DFT results

LDA predicts that ordered Ba₀.₅Sr₀.₅Ga₂O₄ (F4̄3m) (remark: doubtful: it includes the strain energy of another functional's geometry) has an energy relative to the composition-weighted average of SrGa₂O₄ and BaGa₂O₄ in their Fd3̄m forms of 6.786 meV atom⁻¹.